We ran ωB97M-V//ωB97X-D3(BJ) on the gas-phase dissociative ionization e⁻ + TeCl(OMe) → Te(OMe) + Cl⁺ + 2 e⁻ (remark: not checked against measurements) and found that its thermodynamic energy threshold E_thr at 0 K is 15.71 eV.
We ran r2SCAN-D4//ωB97X-D3(BJ) on the gas-phase dissociative ionization e⁻ + [AlF3]2 → AlF3⁺ + AlF3 + 2 e⁻ (remark: not checked against measurements) and found that its thermodynamic energy threshold E_thr at 0 K is 15.93 eV.
We ran ωB97M-V//ωB97X-D3(BJ) on the gas-phase dissociative ionization e⁻ + InH2(NiPr2) → InH2⁺ + NiPr2 + 2 e⁻ (remark: not checked against measurements) and found that its thermodynamic energy threshold E_thr at 0 K is 9.34 eV.
We ran CCSD(T)//ωB97X-D3(BJ) on the gas-phase EI fragmentation pathway SbO2(OH) + e⁻ → [SbO2]⁺ + OH + 2e⁻ (remark: not checked against measurements; a ground state's spin is unsure) and found that its thermodynamic energy threshold E_thr at 0 K is 13.26 eV.
We ran PBE0-D3(BJ)//ωB97X-D3(BJ) on the gas-phase dissociative electron attachment e⁻ + GaCl(NMe2)2 → Ga(NMe2)2⁻ + Cl (remark: not checked against measurements) and found that its thermodynamic energy threshold E_thr at 0 K is 2.93 eV.
When the gas-phase dissociative ionization e⁻ + (CH2SiH3)2 → SiH3CH2CH2SiH2⁺ + H + 2 e⁻ (parent molecule: 1,4-disilabutane) is calculated with ωB97M-V//ωB97X-D3(BJ) (remark: not checked against measurements), the thermodynamic energy threshold E_thr at 0 K is 10.08 eV.
We ran B2GP-PLYP-D3(BJ)//ωB97X-D3(BJ) on the gas-phase dissociative ionization e⁻ + Al(iBu)3 → Al(iBu)2⁺ + iBu + 2 e⁻ (remark: not checked against measurements) and found that its thermodynamic energy threshold E_thr at 0 K is 8.94 eV.
We ran ωB97M-V//ωB97X-D3(BJ) on the gas-phase ion-pair formation e⁻ + Ta(vinyl)Cl4 → Ta(vinyl)Cl3⁺ + Cl⁻ + e⁻ (remark: not checked against measurements) and found that its thermodynamic energy threshold E_thr at 0 K is 6.98 eV.
We ran r2SCAN-D4//ωB97X-D3(BJ) on the gas-phase dissociative electron attachment e⁻ + SiH3(OEt) → SiH3⁻ + OEt (remark: not checked against measurements; a structure keeps a stray imaginary mode) and found that its thermodynamic energy threshold E_thr at 0 K is 3.06 eV.
When IrOCl2⁻ formation by electron attachment to gas-phase IrO2Cl2 with loss of a neutral oxygen atom is calculated with ωB97M-V//ωB97X-D3(BJ) (remark: not checked against measurements; unsure, as CCSD(T) disagrees), the thermodynamic energy threshold E_thr at 0 K is 0.00 eV.
When the reaction RuHF3(g) + e⁻ → RuF3(g) + H⁻(g) is calculated with B2GP-PLYP-D3(BJ)//ωB97X-D3(BJ) (remark: not checked against measurements; a ground state's spin is unsure), the thermodynamic energy threshold E_thr at 0 K is 1.72 eV.
When the gas-phase dissociative electron attachment e⁻ + BH2Ph → BHPh + H⁻ is calculated with PBE0-D3(BJ)//ωB97X-D3(BJ) (remark: not checked against measurements), the thermodynamic energy threshold E_thr at 0 K is 3.74 eV.
When the gas-phase dissociative ionization e⁻ + i-C3F7I → CF3CFICF2 + F⁺ + 2 e⁻ (parent molecule: heptafluoro-2-iodopropane) is calculated with ωB97M-V//ωB97X-D3(BJ), the thermodynamic energy threshold E_thr at 0 K is 22.63 eV.
We ran r2SCAN-D4//ωB97X-D3(BJ) on the gas-phase dissociative ionization e⁻ + WF2(NH2) → WF(NH2) + F⁺ + 2 e⁻ (remark: not checked against measurements; a ground state's spin is unsure) and found that its thermodynamic energy threshold E_thr at 0 K is 23.68 eV.
We ran PBE0-D3(BJ)//ωB97X-D3(BJ) on the gas-phase dissociative electron attachment e⁻ + Ir(EtCp)(C2H4)2 → Ir(EtCp)(C2H4)⁻ + C2H4 (remark: not checked against measurements) and found that its thermodynamic energy threshold E_thr at 0 K is 1.38 eV.
When the gas-phase dissociative ionization e⁻ + HfCl2(OEt) → HfCl(OEt) + Cl⁺ + 2 e⁻ is calculated with ωB97M-V//ωB97X-D3(BJ) (remark: not checked against measurements; the spin-orbit correction may lower a closed shell slightly too much), the thermodynamic energy threshold E_thr at 0 K is 18.01 eV.
We ran r2SCAN-D4//ωB97X-D3(BJ) on the gas-phase dissociative electron attachment e⁻ + CHCl=CHCl → CHClCH + Cl⁻ (parent molecule: (Z)-1,2-dichloroethylene) (remark: not checked against measurements) and found that its thermodynamic energy threshold E_thr at 0 K is 0.33 eV.
When the gas-phase dissociative electron attachment e⁻ + GaMe3(NMe3) → GaMe3⁻ + NMe3 is calculated with r2SCAN-D4//ωB97X-D3(BJ) (remark: not checked against measurements), the thermodynamic energy threshold E_thr at 0 K is 0.92 eV.
When the gas-phase dissociative ionization e⁻ + AlH2(hmds) → AlH(hmds) + H⁺ + 2 e⁻ (hmds: bis(trimethylsilyl)amido) is calculated with B2GP-PLYP-D3(BJ)//ωB97X-D3(BJ) (remark: not checked against measurements), the thermodynamic energy threshold E_thr at 0 K is 17.10 eV.
We ran CCSD(T)//ωB97X-D3(BJ) on the gas-phase dissociative electron attachment e⁻ + GaH(OtBu) → GaH + OtBu⁻ (remark: not checked against measurements) and found that its thermodynamic energy threshold E_thr at 0 K is 0.59 eV.
We ran ωB97M-V//ωB97X-D3(BJ) on the gas-phase ion-pair formation e⁻ + Ni(vtms)(CO)2 → Ni(CO)2⁻ + SiMe3(vinyl)⁺ + e⁻ (vtms: vinyltrimethylsilane) (remark: not checked against measurements; the double hybrid and the other functionals disagree) and found that its thermodynamic energy threshold E_thr at 0 K is 10.10 eV.
We ran ωB97M-V//ωB97X-D3(BJ) on the gas-phase ion-pair formation e⁻ + MoO2MeCl → Mo(O)MeCl⁺ + O⁻ + e⁻ (remark: not checked against measurements; unsure, as CCSD(T) disagrees) and found that its thermodynamic energy threshold E_thr at 0 K is 13.16 eV.
When the gas-phase dissociative ionization e⁻ + TeCl(NEtMe) → Te(NEtMe)⁺ + Cl + 2 e⁻ is calculated with r2SCAN-D4//ωB97X-D3(BJ) (remark: not checked against measurements; a ground state's spin is unsure), the thermodynamic energy threshold E_thr at 0 K is 10.04 eV.
When the gas-phase dissociative electron attachment e⁻ + InCl3(NHMe2) → InCl3⁻ + HNMe2 is calculated with PBE0-D3(BJ)//ωB97X-D3(BJ) (remark: not checked against measurements), the thermodynamic energy threshold E_thr at 0 K is -0.97 eV.